{"compound": "D03-ordered Fe3Al", "system": "(110) slab, film 8.1 angstroms in thickness", "method": "DFT (PBE)", "WF [eV]": 4.72}
{"compound": "WMo2", "space_group": "Fmmm", "system": "(001) slab, film 19.9 angstroms in thickness", "method": "DFT (PBEsol)", "WF [eV]": 4.66}
{"compound": "CaGaN", "space_group": "P4/nmm", "system": "(100) slab, film 8.8 angstroms in thickness", "method": "DFT (PBE)", "WF [eV]": 3.15}
{"compound": "ordered Ta0.5Nb0.5C", "space_group": "R-3m", "system": "(10-10) slab, film 3.6 angstroms in thickness", "method": "r2SCAN meta-GGA", "WF [eV]": 3.61}